Within DFT-r2SCAN, the (121) facet of orthorhombic La2Pd3Si5 [No. 72] is found to have a specific surface energy of 1.32 J/m2.

Within DFT-r2SCAN, the (10-11) facet of hexagonal Zr2GaC [No. 194] is found to have a specific surface energy of 1.94 J/m2.

The (111) facet of monoclinic Ta4CN [No. 12] was studied in DFT-r2SCAN, where its specific surface energy equals 2.30 J/m2.

Within r2SCAN+rVV10, the (105) facet of tetragonal LaAcO2Te [No. 107] is found to have a specific surface energy of 0.93 J/m2.

Within r2SCAN+rVV10, the (01-14) facet of trigonal NaLa2BiTeSe [No. 164] is found to have a specific surface energy of 0.51 J/m2.

The (0001) facet of trigonal Y3Th6N8 [No. 162] was studied in DFT-r2SCAN, where its specific surface energy equals 1.49 J/m2.

Within DFT-r2SCAN, the (118) surface of LiBa2GaP2S [I-4m2] is found to have a specific surface energy of 0.60 J/m2.

Within r2SCAN+rVV10, the (10-13) facet of hexagonal NF3 [No. 173] is found to have a specific surface energy of 0.09 J/m2.

Within DFT-r2SCAN, the (0001) surface of YZnSi [P63/mmc] is found to have a specific surface energy of 1.58 J/m2.

The (010) facet of orthorhombic Tl2PdSe2 [No. 36] was studied in r2SCAN+rVV10, where its specific surface energy equals 0.40 J/m2.

Within r2SCAN+rVV10, the (111) facet of orthorhombic CuPS [No. 62] is found to have a specific surface energy of 0.76 J/m2.

Within DFT-r2SCAN, the (112) surface of Li3Mg2In3 [P-4m2] (remark: perhaps lowered by a distortion) is found to have a specific surface energy of 0.58 J/m2.

Within DFT-r2SCAN, the (100) facet of L-SbOF [No. 62] is found to have a specific surface energy of 0.06 J/m2.

Within r2SCAN+rVV10, the (210) surface of KLiC2 [Pnma] is found to have a specific surface energy of 0.47 J/m2.

The (213) facet of tetragonal Li2MgSnTe4 [No. 82] was studied in r2SCAN+rVV10, where its specific surface energy equals 0.49 J/m2.

Within DFT-r2SCAN, the (010) facet of orthorhombic NdLuSc2O6 [No. 26] is found to have a specific surface energy of 1.43 J/m2.